{"compound": "Li2O", "space_group": "Fm-3m", "system": "+1% uniaxial strain along [001], other dimensions held", "method": "PET-MAD-S 1.6 (machine-learned potential)", "strain-induced change in total energy [meV per atom]": 0.614, "uniaxial tensile stress (negative in compression) [GPa]": 2.396}
{"compound": "Al4PAs3", "space_group": "R3m", "system": "+2% biaxial strain in the (0001) plane", "method": "GFN1-xTB (tight binding)", "strain-induced change in total energy [meV per atom]": 6.997, "average in-plane stress (tensile positive) [GPa]": 2.518}
{"compound": "cubic aluminum nitride", "space_group": "F-43m", "system": "+1% isotropic strain within the (001) plane", "method": "SevenNet-l3i5 (machine-learned potential)", "strain-induced change in total energy [meV per atom]": 1.667, "average in-plane stress (tensile positive) [GPa]": 2.472}
{"compound": "tetragonal AlGe2Sb", "space_group": "I-42d", "system": "+1.6% isotropic strain within the (001) plane", "method": "DFT (LDA)", "strain-induced change in total energy [meV per atom]": 3.998, "average in-plane stress (tensile positive) [GPa]": 1.539}
{"compound": "orthorhombic ordered Cd0.5Zn0.5S0.75Se0.25", "space_group": "Cmm2", "system": "+3.6% strain along [010], no Poisson relaxation", "method": "WC", "strain-induced change in total energy [meV per atom]": 8.965, "uniaxial tensile stress (negative in compression) [GPa]": 3.535}
{"compound": "B19 MoIr", "space_group": "Pmma", "system": "-1% isotropic strain within the (001) plane", "method": "MACE-MPA-0 (machine-learned potential)", "strain-induced change in total energy [meV per atom]": 6.894, "average in-plane stress (tensile positive) [GPa]": -7.596}
{"compound": "rhombohedral YNiAuZn", "space_group": "R3m", "system": "+0.75% isotropic strain within the (0001) plane", "method": "SevenNet-l3i5 (machine-learned potential)", "strain-induced change in total energy [meV per atom]": 0.876, "average in-plane stress (tensile positive) [GPa]": 0.999}
{"compound": "layered lithium cobalt oxide", "space_group": "R-3m", "system": "+3.6% strain applied along the [1-100] axis", "method": "r2SCAN+rVV10", "strain-induced change in total energy [meV per atom]": 11.16, "uniaxial tensile stress (negative in compression) [GPa]": 12.54}